| Compound | Functional | Remark | Result |
|---|---|---|---|
| ZrBi/ZnO(000-1) | r2SCAN with HSE06 band edges | this method failed its lab check | electron barrier -0.30 eV; hole barrier 2.80 eV |
| Ruddlesden-Popper Ba2ZrS4(110)/hexagonal MoSe2(0001) stack | r2SCAN+rVV10 with HSE06 band edges | - | valence offset (film less substrate) -0.76 eV; conduction offset (film less substrate) -0.80 eV |
| cubic CaSe(100)/trigonal Te(10-10) stack | r2SCAN+rVV10 with HSE06 band edges | - | valence offset (film less substrate) -0.69 eV; conduction offset (film less substrate) 1.75 eV |
| 1L WS2 with a rhombohedral LaAlO3(01-12) (distorted by relaxation) overlayer | r2SCAN+rVV10 | an idealized interface; this method failed its lab check | inverse interface capacitance with relaxed ions 5.7 m²/F; added equivalent oxide thickness with relaxed ions 2.0 Å |